At the r2SCAN+rVV10 level, Ag2CdSiTeSe3 (space group Cm) (remark: without LO-TO splitting) shows a highest phonon wavenumber at q = 0 (without LO–TO splitting) of 407 cm-1.

According to PBEsol with spin–orbit coupling, Pd5SnP (space group P4/mmm) has an electron-phonon resistivity at 300 K of 19 μΩ·cm.